Relaxed structures from a DFT study of SiH2I adsorbed on Si-terminated CoSi2(111) precovered with 6.3 CH2CHCH2 per nm²

They can include metastable forms and reference structures, such as a clean host or a free molecule. Learned potentials proposed many of the starting structures, and made any amorphous part.

A slab (C21Co36H37ISi73), relaxed in rev-vdW-DF2 with the first 54 atoms held:
168
Lattice="11.3475 0 0 -5.6737 9.8272 0 0 0 30" pbc="T T F"
Si 0 2.184 6
Si 3.783 2.184 6
Si 7.565 2.184 6
Si -1.891 5.46 6
Si 1.891 5.46 6
Si 5.674 5.46 6
Si -3.782 8.735 6
Si 0 8.735 6
Si 3.783 8.735 6
Co 1.891 1.092 6.772
Co 5.674 1.092 6.772
Co 9.456 1.092 6.772
Co 0 4.368 6.772
Co 3.783 4.368 6.772
Co 7.565 4.368 6.772
Co -1.891 7.643 6.772
Co 1.891 7.643 6.772
Co 5.674 7.643 6.772
Si 0 0 7.544
Si 3.783 0 7.544
Si 7.565 0 7.544
Si -1.891 3.276 7.544
Si 1.891 3.276 7.544
Si 5.674 3.276 7.544
Si -3.783 6.552 7.544
Si 0 6.552 7.544
Si 3.783 6.552 7.544
Si 1.891 1.092 9.088
Si 5.674 1.092 9.088
Si 9.456 1.092 9.088
Si 0 4.368 9.088
Si 3.783 4.368 9.088
Si 7.565 4.368 9.088
Si -1.891 7.643 9.088
Si 1.891 7.643 9.088
Si 5.674 7.643 9.088
Co 0 0 9.861
Co 3.783 0 9.861
Co 7.565 0 9.861
Co -1.891 3.276 9.861
Co 1.891 3.276 9.861
Co 5.674 3.276 9.861
Co -3.783 6.552 9.861
Co 0 6.552 9.861
Co 3.783 6.552 9.861
Si 0 2.184 10.633
Si 3.783 2.184 10.633
Si 7.565 2.184 10.633
Si -1.891 5.46 10.633
Si 1.891 5.46 10.633
Si 5.674 5.46 10.633
Si -3.782 8.735 10.633
Si 0 8.735 10.633
Si 3.783 8.735 10.633
Si 1.866 3.251 12.146
Si 5.66 3.255 12.133
Si 3.789 6.531 12.134
Si -1.928 9.788 12.148
Si 1.898 9.812 12.12
Si -1.883 3.283 12.151
Si -3.755 6.533 12.158
Si -0.04 6.506 12.161
Si -5.66 9.812 12.15
Co -0.035 8.701 12.9
Co 3.739 2.147 13.002
Co 7.535 2.151 12.995
Co 1.864 5.427 12.977
Co 5.657 5.426 13.019
Co 3.76 8.708 12.999
Co -0.021 2.188 13.064
Co -1.897 5.446 13.135
Co -3.785 8.69 13.081
Si 5.652 1.051 13.482
Si 9.443 1.068 13.512
Si 7.553 4.336 13.544
Si 3.763 4.351 13.532
Si 1.862 7.626 13.473
Si 5.655 7.621 13.538
Si 1.868 1.065 13.577
Si 0.02 4.385 13.669
Si -1.846 7.657 13.702
Si 4.506 2.563 15.217
Si 0.535 9.032 15.194
Si 8.232 2.494 15.261
Si 0.711 2.59 15.321
Si 2.556 5.829 15.264
Si 6.349 5.807 15.297
Si 4.454 9.108 15.306
Si -1.244 5.838 15.438
Si -3.133 9.098 15.393
Co 2.539 8.067 15.533
Co 6.369 1.402 15.563
Co 2.623 1.486 15.641
Co 10.184 1.471 15.567
Co 4.468 4.746 15.633
Co 8.24 4.678 15.647
Co 6.33 7.999 15.623
Co 0.69 4.784 15.951
Co -1.287 8.004 16.044
Si 8.236 0.374 16.633
Si 4.505 0.475 16.607
Si -1.295 3.571 16.594
Si 2.668 3.623 16.614
Si 6.338 3.607 16.625
Si 4.424 6.927 16.616
Si 0.774 7.004 16.616
Si 0.691 0.415 16.653
Si -3.223 6.834 16.703
C 0.652 4.379 18.086
C -0.925 8.285 18.111
C -0.529 3.476 18.326
C 2.036 3.838 18.394
H 6.781 5.809 18.355
H 2.893 6.522 18.393
C 0.452 7.696 18.352
C -1.067 9.764 18.419
H 9.751 0.253 18.476
C 8.737 0.684 18.512
H 8.889 1.776 18.541
H 6.923 2.261 18.491
H -0.214 2.435 18.455
C 6.389 3.223 18.513
H 0.478 5.358 18.529
C -3.784 6.571 18.524
C 3.854 7.068 18.46
H 1.193 8.491 18.486
H -3.82 9.341 18.548
C -4.83 9.779 18.547
H -1.687 7.689 18.612
H 3.585 8.123 18.586
H 5.819 8.924 18.596
H 4.303 2.515 18.679
H 7.025 7.466 18.848
H 3.673 0.175 18.943
H 2.656 4.558 18.945
H 5.448 0.359 18.987
H 2.013 2.899 18.966
H 7.04 3.924 19.059
C 5.104 3.006 19.241
H -1.127 3.746 19.224
H 0.494 7.047 19.243
H -2.286 5.228 19.456
H 4.899 5.527 19.63
C -2.876 6.136 19.618
C 4.6 6.576 19.648
C 8.082 0.247 19.783
C 0.667 0.758 19.79
H -0.346 1.102 20.024
H 2.327 8.999 19.964
C 4.886 3.314 20.523
H 2.657 0.662 20.56
C 1.626 1.001 20.693
H 7.75 2.151 20.68
C 4.858 7.301 20.743
C 7.678 1.064 20.765
C -2.765 6.785 20.785
H 4.565 8.351 20.832
H 3.928 3.112 21.005
H -3.34 7.695 20.982
H 5.654 3.799 21.134
H 1.408 1.549 21.611
H -2.091 6.443 21.572
H 5.38 6.864 21.596
H 7.26 0.666 21.691
Si -1.12 3.572 21.871
I 0.882 5.098 21.871
H -0.59 2.295 22.475
H -2.027 4.165 22.922

A slab (C21Co36H37ISi73), relaxed in rev-vdW-DF2 with the first 54 atoms held:
168
Lattice="11.3475 0 0 -5.6737 9.8272 0 0 0 30" pbc="T T F"
Si 0 2.184 6
Si 3.783 2.184 6
Si 7.565 2.184 6
Si -1.891 5.46 6
Si 1.891 5.46 6
Si 5.674 5.46 6
Si -3.782 8.735 6
Si 0 8.735 6
Si 3.783 8.735 6
Co 1.891 1.092 6.772
Co 5.674 1.092 6.772
Co 9.456 1.092 6.772
Co 0 4.368 6.772
Co 3.783 4.368 6.772
Co 7.565 4.368 6.772
Co -1.891 7.643 6.772
Co 1.891 7.643 6.772
Co 5.674 7.643 6.772
Si 0 0 7.544
Si 3.783 0 7.544
Si 7.565 0 7.544
Si -1.891 3.276 7.544
Si 1.891 3.276 7.544
Si 5.674 3.276 7.544
Si -3.783 6.552 7.544
Si 0 6.552 7.544
Si 3.783 6.552 7.544
Si 1.891 1.092 9.088
Si 5.674 1.092 9.088
Si 9.456 1.092 9.088
Si 0 4.368 9.088
Si 3.783 4.368 9.088
Si 7.565 4.368 9.088
Si -1.891 7.643 9.088
Si 1.891 7.643 9.088
Si 5.674 7.643 9.088
Co 0 0 9.861
Co 3.783 0 9.861
Co 7.565 0 9.861
Co -1.891 3.276 9.861
Co 1.891 3.276 9.861
Co 5.674 3.276 9.861
Co -3.783 6.552 9.861
Co 0 6.552 9.861
Co 3.783 6.552 9.861
Si 0 2.184 10.633
Si 3.783 2.184 10.633
Si 7.565 2.184 10.633
Si -1.891 5.46 10.633
Si 1.891 5.46 10.633
Si 5.674 5.46 10.633
Si -3.782 8.735 10.633
Si 0 8.735 10.633
Si 3.783 8.735 10.633
Si 5.66 3.257 12.128
Si 3.79 6.536 12.125
Si 1.879 9.804 12.123
Si 0.046 0.005 12.193
Si 1.823 3.21 12.179
Si -1.841 3.271 12.195
Si -0.07 6.492 12.174
Si -3.741 6.574 12.21
Si -1.965 9.771 12.18
Co 3.732 2.141 12.896
Co 1.86 5.423 12.861
Co -0.048 8.695 12.866
Co 7.515 2.143 12.968
Co 5.646 5.431 13.018
Co 3.748 8.698 12.993
Co 0.032 2.157 13.238
Co -1.882 5.426 13.175
Co -3.784 8.764 13.253
Si 3.725 4.321 13.446
Si 1.828 7.605 13.447
Si 5.609 1.042 13.484
Si 9.422 1.063 13.522
Si 7.537 4.331 13.536
Si 5.65 7.622 13.564
Si 0.109 4.404 13.837
Si -1.824 7.681 13.809
Si 2.012 1.135 13.94
Si 2.281 5.69 15.14
Si 4.084 2.375 15.216
Si 7.986 2.401 15.244
Si 0.363 8.942 15.179
Si 6.194 5.733 15.336
Si 4.263 8.999 15.293
Si 0.543 2.44 15.533
Co 4.294 4.637 15.541
Si -1.367 5.755 15.458
Co 6.083 1.355 15.625
Co 2.361 7.929 15.559
Si -3.267 9.019 15.611
Co 9.958 1.369 15.65
Co 8.095 4.621 15.672
Co 6.163 7.925 15.705
Co 0.481 4.622 16.237
Co -1.377 7.86 16.155
Co 2.363 1.388 16.449
Si -1.522 3.423 16.522
Si 7.986 0.243 16.599
Si 6.121 3.513 16.593
Si 4.209 6.78 16.576
Si 2.552 3.777 16.681
Si 0.679 6.876 16.695
Si 0.322 0.209 16.842
Si 4.421 0.301 16.75
Si -3.351 6.737 16.793
H -1.509 3.371 18.197
C -0.886 8.001 18.201
H 4.236 9.305 18.223
Si -0.34 4.633 18.304
H 2.76 6.008 18.294
C 3.039 2.15 18.404
H 7.621 3.463 18.45
C 3.6 6.719 18.42
C 7.855 0.751 18.509
H 6.908 1.295 18.503
C 1.852 1.411 18.476
H 8.648 1.522 18.512
C 3.055 3.626 18.477
C 6.551 3.737 18.478
C 0.507 7.485 18.463
C -1.108 9.451 18.528
H 4.064 4.009 18.622
H 6.553 4.825 18.596
H -1.463 5.557 18.591
H 3.119 7.685 18.594
H 1.217 8.301 18.617
C 5.258 9.52 18.567
H 3.971 1.661 18.656
H 0.947 1.975 18.715
H 6.449 6.788 18.665
C -3.813 6.991 18.673
H -1.611 7.359 18.689
H -3.724 8.085 18.781
H 5.695 8.55 18.827
H 1.889 0.437 18.96
H -2.061 9.576 19.06
H 5.362 0.045 19.154
H 2.394 4.035 19.25
H 0.601 6.815 19.332
H 5.006 5.426 19.528
H 5.486 2.107 19.556
C 4.375 6.306 19.623
H 10.382 1.508 19.719
C 5.929 3.095 19.683
C 10.886 0.538 19.79
H 3.144 9.105 19.842
C 2.302 9.788 19.772
H 8.168 5.254 19.91
C -3.215 6.346 19.882
I 0.217 4.193 20.75
C 4.298 6.856 20.84
C 7.211 0.061 20.867
C 5.922 3.606 20.918
C 0.055 0.183 20.973
H 6.368 0.745 20.953
C -2.775 7.017 20.954
H -2.779 8.111 20.992
H 3.668 7.716 21.068
H -5.12 9.047 21.112
H 6.355 4.58 21.154
H 5.477 3.055 21.749
H 4.877 6.446 21.671
H 1.757 9.277 21.745
H -0.014 0.842 21.84
H -2.37 6.493 21.821

A slab (C21Co36H37ISi73), relaxed in rev-vdW-DF2 with the first 54 atoms held:
168
Lattice="11.3475 0 0 -5.6737 9.8272 0 0 0 30" pbc="T T F"
Si 0 2.184 6
Si 3.783 2.184 6
Si 7.565 2.184 6
Si -1.891 5.46 6
Si 1.891 5.46 6
Si 5.674 5.46 6
Si -3.782 8.735 6
Si 0 8.735 6
Si 3.783 8.735 6
Co 1.891 1.092 6.772
Co 5.674 1.092 6.772
Co 9.456 1.092 6.772
Co 0 4.368 6.772
Co 3.783 4.368 6.772
Co 7.565 4.368 6.772
Co -1.891 7.643 6.772
Co 1.891 7.643 6.772
Co 5.674 7.643 6.772
Si 0 0 7.544
Si 3.783 0 7.544
Si 7.565 0 7.544
Si -1.891 3.276 7.544
Si 1.891 3.276 7.544
Si 5.674 3.276 7.544
Si -3.783 6.552 7.544
Si 0 6.552 7.544
Si 3.783 6.552 7.544
Si 1.891 1.092 9.088
Si 5.674 1.092 9.088
Si 9.456 1.092 9.088
Si 0 4.368 9.088
Si 3.783 4.368 9.088
Si 7.565 4.368 9.088
Si -1.891 7.643 9.088
Si 1.891 7.643 9.088
Si 5.674 7.643 9.088
Co 0 0 9.861
Co 3.783 0 9.861
Co 7.565 0 9.861
Co -1.891 3.276 9.861
Co 1.891 3.276 9.861
Co 5.674 3.276 9.861
Co -3.783 6.552 9.861
Co 0 6.552 9.861
Co 3.783 6.552 9.861
Si 0 2.184 10.633
Si 3.783 2.184 10.633
Si 7.565 2.184 10.633
Si -1.891 5.46 10.633
Si 1.891 5.46 10.633
Si 5.674 5.46 10.633
Si -3.782 8.735 10.633
Si 0 8.735 10.633
Si 3.783 8.735 10.633
Si -1.885 3.284 12.15
Si 1.867 3.25 12.144
Si 5.662 3.257 12.132
Si 3.787 6.53 12.133
Si -5.658 9.811 12.149
Si -1.927 9.788 12.148
Si 1.897 9.814 12.12
Si -3.756 6.533 12.158
Si -0.04 6.508 12.16
Co -0.033 8.703 12.906
Co 3.741 2.148 13.001
Co 7.535 2.155 12.997
Co 1.86 5.426 12.987
Co 5.658 5.427 13.02
Co 3.762 8.708 12.995
Co -0.02 2.185 13.057
Co -1.899 5.447 13.133
Co -3.783 8.692 13.083
Si 5.654 1.054 13.485
Si 9.443 1.069 13.506
Si 3.765 4.351 13.527
Si 1.864 7.628 13.473
Si 5.656 7.622 13.537
Si 1.871 1.065 13.577
Si 7.555 4.339 13.552
Si 0.013 4.38 13.659
Si -1.846 7.656 13.699
Si 4.509 2.57 15.214
Si 0.553 9.046 15.198
Si 8.24 2.502 15.264
Si 0.72 2.59 15.315
Si 2.572 5.841 15.259
Si 6.358 5.815 15.303
Si 4.465 9.115 15.3
Si -1.235 5.837 15.438
Si -3.117 9.1 15.396
Co 2.554 8.074 15.526
Co 6.372 1.417 15.565
Co 2.63 1.487 15.643
Co 10.192 1.476 15.555
Co 4.476 4.756 15.621
Co 6.341 8.008 15.617
Co 8.246 4.684 15.658
Co 0.707 4.784 15.924
Co -1.262 8.005 16.036
Si 8.236 0.38 16.619
Si 4.516 0.477 16.615
Si -1.274 3.571 16.6
Si 2.682 3.629 16.601
Si 6.334 3.617 16.626
Si 4.433 6.938 16.618
Si 0.792 7.003 16.604
Si 0.692 0.415 16.65
Si -3.21 6.851 16.696
C 0.676 4.385 18.048
C -0.886 8.262 18.118
C -0.488 3.457 18.324
C 0.497 7.683 18.347
H 9.756 0.242 18.44
H -0.15 2.42 18.422
C 2.062 3.86 18.377
H 6.687 6.133 18.427
H 2.916 6.562 18.426
C -1.036 9.74 18.424
C 8.756 0.703 18.481
H 8.943 1.79 18.479
C 6.341 3.288 18.515
H 0.481 5.354 18.505
C -3.668 6.609 18.541
C 3.895 7.077 18.473
H 1.238 8.48 18.477
C -4.819 9.792 18.548
H 4.294 2.438 18.625
H 7 2.407 18.572
H -1.639 7.652 18.616
H 3.663 8.138 18.625
H 5.906 8.88 18.595
H -3.776 9.442 18.558
H 2.677 4.597 18.912
H 3.715 0.144 18.973
H 5.487 0.341 18.976
H 2.044 2.933 18.966
H -2.542 4.788 18.99
H -3.864 7.569 19.032
H 6.86 4.091 19.058
C 5.061 2.954 19.21
H -1.038 3.721 19.237
H 0.551 7.029 19.232
C -2.809 5.762 19.404
H 4.89 5.478 19.61
C 4.659 6.545 19.633
C 8.112 0.327 19.776
C 0.605 0.765 19.782
H -0.432 1.045 19.997
H 2.28 9.091 19.982
C 4.818 3.204 20.5
H 2.582 0.798 20.584
H 7.975 2.268 20.648
C -2.37 6.098 20.623
C 1.531 1.075 20.699
C 5.002 7.257 20.712
C 7.816 1.192 20.755
H 4.764 8.32 20.809
H 3.875 2.923 20.971
H 5.55 3.715 21.133
H -2.616 7.066 21.071
H -1.742 5.426 21.21
H 5.528 6.795 21.549
H 0.079 8.056 21.456
H 1.262 1.611 21.611
H 7.407 0.846 21.704
I 1.4 5.154 21.835
H 2.22 8.17 22.529
Si 0.876 7.483 22.61

A slab (C21Co36H37ISi73), relaxed in rev-vdW-DF2 with the first 54 atoms held:
168
Lattice="11.3475 0 0 -5.6737 9.8272 0 0 0 30" pbc="T T F"
Si 0 2.184 6
Si 3.783 2.184 6
Si 7.565 2.184 6
Si -1.891 5.46 6
Si 1.891 5.46 6
Si 5.674 5.46 6
Si -3.782 8.735 6
Si 0 8.735 6
Si 3.783 8.735 6
Co 1.891 1.092 6.772
Co 5.674 1.092 6.772
Co 9.456 1.092 6.772
Co 0 4.368 6.772
Co 3.783 4.368 6.772
Co 7.565 4.368 6.772
Co -1.891 7.643 6.772
Co 1.891 7.643 6.772
Co 5.674 7.643 6.772
Si 0 0 7.544
Si 3.783 0 7.544
Si 7.565 0 7.544
Si -1.891 3.276 7.544
Si 1.891 3.276 7.544
Si 5.674 3.276 7.544
Si -3.783 6.552 7.544
Si 0 6.552 7.544
Si 3.783 6.552 7.544
Si 1.891 1.092 9.088
Si 5.674 1.092 9.088
Si 9.456 1.092 9.088
Si 0 4.368 9.088
Si 3.783 4.368 9.088
Si 7.565 4.368 9.088
Si -1.891 7.643 9.088
Si 1.891 7.643 9.088
Si 5.674 7.643 9.088
Co 0 0 9.861
Co 3.783 0 9.861
Co 7.565 0 9.861
Co -1.891 3.276 9.861
Co 1.891 3.276 9.861
Co 5.674 3.276 9.861
Co -3.783 6.552 9.861
Co 0 6.552 9.861
Co 3.783 6.552 9.861
Si 0 2.184 10.633
Si 3.783 2.184 10.633
Si 7.565 2.184 10.633
Si -1.891 5.46 10.633
Si 1.891 5.46 10.633
Si 5.674 5.46 10.633
Si -3.782 8.735 10.633
Si 0 8.735 10.633
Si 3.783 8.735 10.633
Si 1.866 3.257 12.144
Si 5.664 3.254 12.129
Si 3.785 6.54 12.138
Si -1.926 9.779 12.144
Si 1.906 9.809 12.123
Si -1.886 3.281 12.151
Si -3.759 6.533 12.155
Si -0.037 6.51 12.16
Si 5.679 9.808 12.155
Co -0.029 8.7 12.895
Co 3.74 2.139 12.987
Co 7.541 2.15 12.998
Co 1.861 5.434 12.994
Co 5.653 5.427 13.014
Co 3.76 8.714 13.024
Co -0.024 2.191 13.065
Co -1.898 5.453 13.127
Co -3.787 8.681 13.078
Si 5.657 1.045 13.468
Si 1.864 1.058 13.546
Si 9.447 1.074 13.542
Si 3.761 4.346 13.511
Si 7.551 4.339 13.535
Si 1.862 7.635 13.504
Si 5.651 7.62 13.558
Si 0.011 4.386 13.656
Si -1.839 7.665 13.712
Si 4.519 2.545 15.184
Si 0.492 9.009 15.197
Si 8.235 2.502 15.271
Si 0.721 2.598 15.303
Si 2.586 5.85 15.262
Si 6.339 5.804 15.302
Si 4.434 9.122 15.34
Si -1.237 5.851 15.419
Si -3.167 9.081 15.386
Co 6.384 1.384 15.548
Co 2.63 1.464 15.588
Co 10.189 1.494 15.619
Co 4.467 4.723 15.599
Co 8.252 4.684 15.625
Co 2.514 8.072 15.598
Co 6.302 7.987 15.658
Co 0.733 4.81 15.913
Co -1.344 8.014 16.085
Si 0.692 0.439 16.636
Si 4.5 0.485 16.593
Si -1.264 3.59 16.602
Si 2.683 3.593 16.558
Si 6.344 3.6 16.584
Si 4.399 6.936 16.649
Si 0.73 7.013 16.643
Si 8.221 0.381 16.679
Si -3.233 6.785 16.736
C 0.842 4.463 18.041
C -1.047 8.368 18.14
C 2.001 3.537 18.317
C -0.586 4.063 18.326
C 4.635 0.036 18.42
H 6.663 5.885 18.408
C 0.234 7.591 18.399
C 0.855 0.011 18.516
H 6.897 2.245 18.452
C 6.487 3.265 18.472
H 1.081 5.426 18.493
H 2.951 6.28 18.499
C 4.038 6.482 18.502
H 5.808 9 18.548
C 8.717 0.595 18.568
H 9.168 1.601 18.585
H 1.703 2.51 18.556
H -1.149 4.966 18.606
H 4.52 5.491 18.575
C 7.509 6.575 18.571
H -1.889 7.889 18.639
H -3.815 9.387 18.562
H 3.876 9.697 18.612
H -4.279 7.546 18.81
H 1.041 8.227 18.782
H 5.549 0.402 18.909
H 7.275 3.907 18.89
H 3.765 0.371 19.001
H 4.444 2.642 18.995
H 2.65 3.91 19.12
H 0.053 6.793 19.137
H -0.71 3.328 19.154
C 5.278 3.263 19.338
C 0.635 0.84 19.734
C 4.385 7.248 19.733
C 7.892 0.396 19.793
H -0.343 1.321 19.843
H -2.692 5.087 19.765
C -3.049 6.122 19.753
H 5.431 7.522 19.882
H 1.864 9.21 19.985
C 5.162 3.912 20.502
H 7.977 2.351 20.633
H 2.503 0.487 20.694
C 1.516 0.954 20.736
C 7.643 1.314 20.735
H 2.483 7.201 20.677
C 3.532 7.505 20.73
C -2.809 6.879 20.832
H 5.967 4.542 20.892
H -3.165 7.911 20.897
H 4.25 3.85 21.102
H 7.082 1.065 21.637
H 1.289 1.531 21.633
H 3.855 8.015 21.639
H -2.252 6.493 21.686
Si -1.126 3.422 21.806
I 0.837 4.978 21.994
H -2.236 4.147 22.53
H -0.757 2.262 22.696

A slab (C21Co36H37ISi73), relaxed in rev-vdW-DF2 with the first 54 atoms held:
168
Lattice="11.3475 0 0 -5.6737 9.8272 0 0 0 30" pbc="T T F"
Si 0 2.184 6
Si 3.783 2.184 6
Si 7.565 2.184 6
Si -1.891 5.46 6
Si 1.891 5.46 6
Si 5.674 5.46 6
Si -3.782 8.735 6
Si 0 8.735 6
Si 3.783 8.735 6
Co 1.891 1.092 6.772
Co 5.674 1.092 6.772
Co 9.456 1.092 6.772
Co 0 4.368 6.772
Co 3.783 4.368 6.772
Co 7.565 4.368 6.772
Co -1.891 7.643 6.772
Co 1.891 7.643 6.772
Co 5.674 7.643 6.772
Si 0 0 7.544
Si 3.783 0 7.544
Si 7.565 0 7.544
Si -1.891 3.276 7.544
Si 1.891 3.276 7.544
Si 5.674 3.276 7.544
Si -3.783 6.552 7.544
Si 0 6.552 7.544
Si 3.783 6.552 7.544
Si 1.891 1.092 9.088
Si 5.674 1.092 9.088
Si 9.456 1.092 9.088
Si 0 4.368 9.088
Si 3.783 4.368 9.088
Si 7.565 4.368 9.088
Si -1.891 7.643 9.088
Si 1.891 7.643 9.088
Si 5.674 7.643 9.088
Co 0 0 9.861
Co 3.783 0 9.861
Co 7.565 0 9.861
Co -1.891 3.276 9.861
Co 1.891 3.276 9.861
Co 5.674 3.276 9.861
Co -3.783 6.552 9.861
Co 0 6.552 9.861
Co 3.783 6.552 9.861
Si 0 2.184 10.633
Si 3.783 2.184 10.633
Si 7.565 2.184 10.633
Si -1.891 5.46 10.633
Si 1.891 5.46 10.633
Si 5.674 5.46 10.633
Si -3.782 8.735 10.633
Si 0 8.735 10.633
Si 3.783 8.735 10.633
Si 1.866 3.25 12.145
Si 5.661 3.256 12.133
Si 3.787 6.528 12.133
Si -5.656 9.81 12.148
Si -1.928 9.789 12.149
Si 1.897 9.814 12.119
Si -1.884 3.285 12.15
Si -3.755 6.532 12.159
Si -0.041 6.507 12.16
Co -0.034 8.702 12.904
Co 3.74 2.149 13.003
Co 7.534 2.155 12.995
Co 1.86 5.426 12.984
Co 5.658 5.425 13.021
Co 3.762 8.706 12.992
Co -0.019 2.185 13.057
Co -1.899 5.447 13.136
Co -3.782 8.691 13.085
Si 5.652 1.053 13.484
Si 9.442 1.068 13.501
Si 3.764 4.352 13.531
Si 1.863 7.627 13.47
Si 5.657 7.62 13.534
Si 1.871 1.065 13.582
Si 7.554 4.338 13.554
Si 0.015 4.381 13.663
Si -1.844 7.656 13.702
Si 4.503 2.57 15.217
Si 0.55 9.042 15.196
Si 8.239 2.496 15.261
Si 0.718 2.59 15.319
Si 2.564 5.835 15.261
Si 6.355 5.809 15.306
Si 4.466 9.108 15.294
Si -1.242 5.835 15.444
Si -3.116 9.101 15.396
Co 10.193 1.468 15.547
Co 2.553 8.07 15.523
Co 6.368 1.415 15.563
Co 4.47 4.755 15.629
Co 6.344 8.003 15.613
Co 2.626 1.49 15.652
Co 8.242 4.676 15.663
Co 0.697 4.783 15.936
Co -1.264 8.002 16.042
Si 8.233 0.374 16.609
Si 4.513 0.475 16.613
Si -1.275 3.557 16.596
Si 2.676 3.633 16.623
Si 6.328 3.61 16.632
Si 4.431 6.939 16.613
Si 0.792 7.005 16.607
Si 0.691 0.403 16.65
Si -3.215 6.855 16.698
C 0.647 4.391 18.057
C -0.878 8.258 18.127
C -0.485 3.422 18.317
C 0.508 7.686 18.35
H 9.77 0.273 18.41
H -0.115 2.394 18.384
C 2.044 3.903 18.398
H 2.906 6.634 18.422
C -1.029 9.737 18.422
C 8.761 0.715 18.462
H 8.931 1.804 18.453
C 6.322 3.268 18.521
H 0.411 5.353 18.509
H 6.696 6.147 18.453
C -3.64 6.582 18.548
C 3.912 7.093 18.471
H 1.246 8.486 18.48
C -4.813 9.765 18.546
H 4.265 2.436 18.619
H 6.976 2.383 18.578
H -1.627 7.65 18.632
H 3.739 8.163 18.642
H 5.921 8.848 18.591
H -3.767 9.424 18.553
H -2.539 4.718 18.808
H 2.649 4.667 18.905
H 3.726 0.143 18.977
H 5.495 0.343 18.97
H 2.042 2.993 19.015
H 6.843 4.065 19.072
H -3.777 7.526 19.091
C 5.038 2.938 19.21
H -1.042 3.641 19.239
H 0.568 7.033 19.235
C -2.772 5.655 19.316
H 4.857 5.428 19.554
C 4.654 6.499 19.614
C 8.145 0.335 19.768
C 0.604 0.74 19.778
H -0.436 1.001 19.997
H 2.317 9.1 19.978
C 4.798 3.176 20.503
C -2.285 5.876 20.543
H 2.587 0.819 20.561
H 8.036 2.277 20.64
C 1.532 1.078 20.682
C 5.014 7.163 20.719
C 7.879 1.201 20.755
H 4.808 8.229 20.852
H 3.852 2.899 20.971
H 5.539 3.667 21.141
H -1.647 5.149 21.05
H -2.504 6.8 21.085
H 5.53 6.658 21.538
H 1.26 1.616 21.593
H 7.5 0.858 21.718
Si -0.827 8.95 22.147
I 1.076 7.322 22.319
H 5.341 0.335 22.899
H -1.897 8.34 23.02
